Calculated properties

Task: estimate the DFT-r2SCAN result for indium monotelluride-II (at 0.5 GPa) (remark: without LO-TO splitting).
Answer: highest Γ-point phonon frequency 85 cm⁻¹

Task: estimate the DFT-PBE result for GeNiPdSi (Pmc2_1) (-1% biaxial strain in the (001) plane).
Answer: mean atomic volume 14.3 Å³ per atom

Task: estimate the SevenNet-0 (machine-learned potential) result for In2Al3NP4 (R3m) (at 4 GPa).
Answer: mean atomic volume 19.5 Å³ per atom

Q: What does DFT-PBE give for Al3O6Sc (P-3m1) (at 12 GPa)?
A: The static k value is 13.2.